crystal & symmetry & method & result \\
\hline
Ni19Si12 & C2 & r2SCAN & nickel 3d density of states at the Fermi energy per eV per nickel atom 0.55; silicon 3p density of states at the Fermi energy per eV per silicon atom 0.32 \\
Ag2Cu & P4/nmm & r2SCAN & copper 3d density of states at the Fermi energy per eV per copper atom 0.086; silver 4d density of states at the Fermi energy per eV per silver atom 0.040 \\
Sn4Ga4Sr & P4_2/nmc & r2SCAN & strontium 4d density of states at the Fermi energy per eV per strontium atom 0.22; gallium 4s density of states at the Fermi energy per eV per gallium atom 0.078; gallium 4p density of states at the Fermi energy per eV per gallium atom 0.18; tin 5s density of states at the Fermi energy per eV per tin atom 0.070; tin 5p density of states at the Fermi energy per eV per tin atom 0.30 \\
Sn2Al3CoZr3 & P-62m & r2SCAN & zirconium 4d density of states at the Fermi energy per eV per zirconium atom 0.67; cobalt 3d density of states at the Fermi energy per eV per cobalt atom 0.40; aluminum 3p density of states at the Fermi energy per eV per aluminum atom 0.10; tin 5s density of states at the Fermi energy per eV per tin atom 0.006; tin 5p density of states at the Fermi energy per eV per tin atom 0.075 \\
Hf7S12 & P-1 & r2SCAN & hafnium 5d density of states at the Fermi energy per eV per hafnium atom 0.60; sulfur 3p density of states at the Fermi energy per eV per sulfur atom 0.089 \\
Au3Pd2La3 & Cmcm & r2SCAN & lanthanum 5d density of states at the Fermi energy per eV per lanthanum atom 0.76; lanthanum 4f density of states at the Fermi energy per eV per lanthanum atom 0.084; palladium 4d density of states at the Fermi energy per eV per palladium atom 0.10; gold 5d density of states at the Fermi energy per eV per gold atom 0.051 \\
ZnLaGe & P6_3/mmc & r2SCAN & lanthanum 5d density of states at the Fermi energy per eV per lanthanum atom 0.72; lanthanum 4f density of states at the Fermi energy per eV per lanthanum atom 0.037; zinc 3d density of states at the Fermi energy per eV per zinc atom 0.011; germanium 4s density of states at the Fermi energy per eV per germanium atom 0.006; germanium 4p density of states at the Fermi energy per eV per germanium atom 0.10 \\
In4Rh5Ti & P4/mmm & r2SCAN & titanium 3d density of states at the Fermi energy per eV per titanium atom 0.61; rhodium 4d density of states at the Fermi energy per eV per rhodium atom 0.57; indium 5s density of states at the Fermi energy per eV per indium atom 0.022; indium 5p density of states at the Fermi energy per eV per indium atom 0.21 \\
CdNi4Sc & F-43m & r2SCAN & scandium 3d density of states at the Fermi energy per eV per scandium atom 0.22; nickel 3d density of states at the Fermi energy per eV per nickel atom 0.76; cadmium 4d density of states at the Fermi energy per eV per cadmium atom 0.006 \\
LaGa2Bi & P4/mmm & r²SCAN+rVV10 & lanthanum 5d density of states at the Fermi energy per eV per lanthanum atom 0.30; lanthanum 4f density of states at the Fermi energy per eV per lanthanum atom 0.098; gallium 4s density of states at the Fermi energy per eV per gallium atom 0.048; gallium 4p density of states at the Fermi energy per eV per gallium atom 0.23; bismuth 6s density of states at the Fermi energy per eV per bismuth atom 0.026; bismuth 6p density of states at the Fermi energy per eV per bismuth atom 0.20 \\
V5CP2 & Pbam & r2SCAN & vanadium 3d density of states at the Fermi energy per eV per vanadium atom 1.00; carbon 2p density of states at the Fermi energy per eV per carbon atom 0.092; phosphorus 3p density of states at the Fermi energy per eV per phosphorus atom 0.054 \\
Ni12GeSi3 & P4/mmm & r2SCAN & nickel 3d density of states at the Fermi energy per eV per nickel atom 0.66; germanium 4s density of states at the Fermi energy per eV per germanium atom 0.00; germanium 4p density of states at the Fermi energy per eV per germanium atom 0.058; silicon 3p density of states at the Fermi energy per eV per silicon atom 0.051 \\
KNi2P2 & C2/m & r2SCAN & nickel 3d density of states at the Fermi energy per eV per nickel atom 0.33; phosphorus 3p density of states at the Fermi energy per eV per phosphorus atom 0.28 \\
ZnPd2Zr3 & P4/mmm & r2SCAN & zirconium 4d density of states at the Fermi energy per eV per zirconium atom 1.30; palladium 4d density of states at the Fermi energy per eV per palladium atom 0.37; zinc 3d density of states at the Fermi energy per eV per zinc atom 0.013 \\
Zn2TaTi & P4/mmm & r2SCAN & titanium 3d density of states at the Fermi energy per eV per titanium atom 0.77; tantalum 5d density of states at the Fermi energy per eV per tantalum atom 0.65; zinc 3d density of states at the Fermi energy per eV per zinc atom 0.014 \\
PtCaSi & Pnma & r2SCAN & calcium 3d density of states at the Fermi energy per eV per calcium atom 0.32; platinum 5d density of states at the Fermi energy per eV per platinum atom 0.25; silicon 3p density of states at the Fermi energy per eV per silicon atom 0.56 \\